{"formula": "cubic Ag3AsO4", "sg": "P-43n", "case": "+3% biaxial strain in the (001) plane, other dimensions held", "xc": "DFT (r2SCAN)", "lowest zone-center optical phonon frequency (negative if imaginary) [1/cm]": -37.11}
{"formula": "hexagonal TiGe2", "sg": "P6222", "xc": "SevenNet-0 (machine-learned potential)", "lowest zone-center optical phonon frequency (negative if imaginary) [1/cm]": 73.53}
{"formula": "ZnGePAs", "sg": "R3m", "xc": "DFT (PBEsol)", "remark": "metallic, and in good metals electrons carry most of the heat; the lattice part leaves out scattering by electrons, so may be too high", "lowest zone-center optical phonon frequency (negative if imaginary) [1/cm]": 64.39, "average lattice thermal conductivity at 300 K [W m-1 K-1]": 20.37, "phonon thermal conductivity perpendicular to the c-axis at 300 K [W m-1 K-1]": 24.25, "c-axis lattice thermal conductivity at 300 K [W m-1 K-1]": 12.61, "isotropic average of the lattice thermal conductivity tensor at 300 K in the absence of isotopic disorder [W m-1 K-1]": 21.61}
{"formula": "tetragonal Ba2Ag2SeTeF2", "sg": "P4mm", "xc": "DFT (PBEsol)", "lowest zone-center optical phonon frequency (negative if imaginary) [1/cm]": 43.93, "relative permittivity ε_r (electronic contribution, averaged over directions)": 6.218, "direction-averaged n(0)": 2.494}
{"formula": "orthorhombic Cu2GeSe2Te", "sg": "Imm2", "xc": "DFT (r2SCAN)", "lowest zone-center optical phonon frequency (negative if imaginary) [1/cm]": 53.20}
{"formula": "trigonal Au2TiF6", "sg": "P-31m", "xc": "DFT (PBEsol)", "lowest zone-center optical phonon frequency (negative if imaginary) [1/cm]": -37.53}
{"formula": "tetragonal BaMg2Sb2", "sg": "I4/mmm", "xc": "DFT (PBEsol)", "lowest zone-center optical phonon frequency (negative if imaginary) [1/cm]": 55.06, "average lattice thermal conductivity at 300 K [W m-1 K-1]": 1.700, "phonon thermal conductivity perpendicular to the c-axis at 300 K [W m-1 K-1]": 2.044, "c-axis lattice thermal conductivity at 300 K [W m-1 K-1]": 1.012, "isotropic average of the lattice thermal conductivity tensor at 300 K in the absence of isotopic disorder [W m-1 K-1]": 1.787}
{"formula": "tetragonal MnRh2Al3", "sg": "P4/mmm", "case": "+1% biaxial strain in the (110) plane", "xc": "DFT (PBEsol)", "lowest zone-center optical phonon frequency (negative if imaginary) [1/cm]": 117.2}